DFT results

Task: estimate the DFT-r2SCAN result for tetragonal Ca<sub>2</sub>SrAsBr<sub>3</sub> (P4/mmm).
Answer: formation energy from the elements -2.13 eV/atom